compound & case & theory & remark & vertical photoluminescence energy for electron capture at charge +1 [eV] & vertical absorption energy for exciting an electron from the defect at charge 0 to the conduction band [eV] \\
\hline
baddeleyite-type HfO$_2$ & carbon–vacancy complex (C$_{\mathrm{O}}$–V$_{\mathrm{O}}$), first O site 4-coordinate by Hf, mean 2.20 Å, second O site 3-coordinate by Hf, mean 2.08 Å, spin-only moments 1 μB (charge +1) and 0 μB (charge 0) & DD-r2SCAN & one charge is never the lowest (negative U); such values missed their lab check & 2.65 & 4.78 \\